Calculated properties

formula & system & theory & remark & result \\
\hline
fcc Cu Σ3(112)[1$\bar{1}$0] symmetric tilt GB with Cl solute & sitting substitutionally on Cu positions, solute excess counted as 3.19 solute atoms per nm² & PBEsol + Landauer transport & the same calculation in r2SCAN missed its lab check on pure metals' clean boundaries; may not be converged & ΔRA relative to the clean boundary 0.586 fΩ m²; RA product 0.690 fΩ m²; ⟨R⟩, average electron reflection probability 43.8 %; area-normalized Landauer conductance 0.6344 ×10¹⁵ S/m² \\
Si at the Σ3 (112)[1-10] symmetric tilt grain boundary in fcc Ir & substituting for Ir, 1.38 solute atoms per nm² & LAK + Landauer transport & the same calculation in r2SCAN missed its lab check on pure metals' clean boundaries; may not be converged & ΔRA relative to the clean boundary 0.072 fΩ m²; RA product 0.675 fΩ m²; ⟨R⟩, average electron reflection probability 57.0 %; area-normalized Landauer conductance 0.8434 ×10¹⁵ S/m² \\
F-doped Σ19 (116)[1$\bar{1}$0] symmetric tilt grain boundary of bcc Mo & interstitial site, solute coverage 1.63 atoms/nm² & PBEsol + Landauer transport & the same calculation in r2SCAN missed its lab check on pure metals' clean boundaries; may not be converged & ΔRA relative to the clean boundary 0.102 fΩ m²; RA product 0.922 fΩ m²; ⟨R⟩, average electron reflection probability 54.0 %; area-normalized Landauer conductance 0.5852 ×10¹⁵ S/m² \\
oxygen as an impurity at the asymmetrical 77° (9 $\bar{5}$ $\bar{4}$ $\bar{3}$)//($\bar{3}$ 8 $\bar{5}$ $\bar{7}$) boundary in h.c.p. ruthenium & putative ground state, 8.69 solutes/nm² & LAK + Landauer transport & the same calculation in r2SCAN missed its lab check on pure metals' clean boundaries; the solute changed the boundary's structure; a lower structure may exist & ΔRA relative to the clean boundary 0.311 fΩ m²; RA product 1.02 fΩ m²; average reflection probability R for electrons incident from the (9 $\bar{5}$ $\bar{4}$ $\bar{3}$) grain 60.5 %; average reflection probability R for electrons incident from the ($\bar{3}$ 8 $\bar{5}$ $\bar{7}$) grain 63.5 %; area-normalized Landauer conductance 0.6057 ×10¹⁵ S/m² \\
Mg substituting for Ru at the Σ3 (112)[1-10] symmetric tilt grain boundary in CsCl-type RuAl & 4.59 solute atoms per nm² & r2SCAN + Landauer transport & this method missed its lab check on pure metals' clean boundaries; the solute changed the boundary's structure; may not be converged & ΔRA relative to the clean boundary 1.17 fΩ m²; RA product 1.82 fΩ m²; ⟨R⟩, average electron reflection probability 71.3 %; area-normalized Landauer conductance 0.3919 ×10¹⁵ S/m² \\
Cu substituting for Al at the Σ3 (111)[1-10] symmetric tilt grain boundary in CsCl-type NiAl & 1.76 solute atoms per nm² & LAK + Landauer transport & the same calculation in r2SCAN missed its lab check on pure metals' clean boundaries; the solute hardly binds there; the solute's site lies off the boundary plane; may not be converged & ΔRA relative to the clean boundary 0.1 fΩ m²; RA product 0.817 fΩ m²; ⟨R⟩, average electron reflection probability 46.8 %; area-normalized Landauer conductance 0.5731 ×10¹⁵ S/m² \\